SrMoO4 (100) (Cmcm), 11.4 Å thin film | vdW-DF-cx | ionization potential (IP) 7.44 eV